Simulation summary

LDA on r2SCAN+rVV10 geometries gives the 180-degree domain wall lying in (100) in ferroelectric Pca21 HfO2 (model with retained tetragonal pattern and half-cell polar-layer offset, -2% biaxial strain perpendicular to the polarization axis) (remark: not checked against measurements) a wall energy of 610.4 mJ/m² and a barrier for the whole wall to move one step (with oxygen staying in its cation tetrahedron) of 2.7 mJ/m².

DFT (r2SCAN) gives the 180° polarization domain wall on (31-40) in wurtzite-structure AlN (stepped IDB* (a kink each 3½ cells), propagating through movement of those kinks, under +3% c-plane biaxial strain) (remark: not checked against measurements) a wall energy of 233.8 mJ/m², a barrier for the whole wall to move one step of 108.1 mJ/m² and a change in polarization across the wall of 241.9 μC/cm².

r2SCAN+rVV10 gives the 180-degree domain wall lying in (010) in ferroelectric Pca21 ZrO2 (with the tetragonal pattern reversed and the polar layers shifted by half a cell, strained across the polar axis by 0% along a and +1.5% along b) (remark: not checked against measurements; the cell's two walls differ) a wall energy of 309.7 mJ/m², a barrier for the whole wall to move one step (with oxygen staying in its cation tetrahedron) of 298.0 mJ/m² and a field that removes the barrier for the whole wall to move at 0 K (with oxygen staying in its cation tetrahedron) of 29 MV/cm.

r2SCAN+rVV10 predicts that the 180° domain wall on (11-20) in wurtzite Al0.667Yb0.333N (the armchair inversion boundary, one random arrangement of 240 sites) (remark: not checked against measurements) has a wall energy of 229 mJ/m².

LDA on r2SCAN+rVV10 geometries predicts that the 180° domain wall on (10-10) in wurtzite GaN (the zigzag inversion boundary IDB*, at +3% biaxial strain across the polar axis) (remark: not checked against measurements) has a wall energy of 289.1 mJ/m² and a barrier for the whole wall to move one step of 449.2 mJ/m².

DFT (PBEsol) gives the 180° polarization domain wall on (11-20) in wurtzite-structure GaP ((11-20) armchair IDB, εxx = εyy = +3% with z ∥ c) (remark: not checked against measurements; sensitive to the k-mesh) a wall energy of 218.1 mJ/m².

r2SCAN+rVV10 gives the 180° domain wall on (10-10) in R3c LiNbO3 (the X wall) (remark: not checked against measurements; the cell's two walls differ) a wall energy of 195.4 mJ/m², a barrier for the whole wall to move one step of 23.0 mJ/m² and a field that removes the barrier for the whole wall to move at 0 K of 3.5 MV/cm.

r2SCAN+rVV10 gives the 180-degree domain wall lying in (110) in ferroelectric Pca21 Hf0.5Zr0.5O2 (with the tetragonal pattern reversed and the polar layers shifted by half a cell, cations ordered in planes that alternate along c) (remark: not checked against measurements; the cell's two walls differ) a wall energy of 757.2 mJ/m², a barrier for the whole wall to move one step (with oxygen staying in its cation tetrahedron) of 149.1 mJ/m² and a field that removes the barrier for the whole wall to move at 0 K (with oxygen staying in its cation tetrahedron) of 7.8 MV/cm.